{"compound": "(0001) face of α-quartz SiO2 with 9.7 geminal silanols per nm², after 6.3 OH per nm² were substituted by Cl", "system": "A = 1.44 nm² per surface cell", "method": "HSE06//r2SCAN+rVV10", "remark": "a rebuilt layer, which a real surface needn't reach", "highest occupied energy level in the top half of the slab with respect to vacuum [eV]": -9.06, "LUMO level of the upper half of the slab relative to vacuum [eV]": -1.39}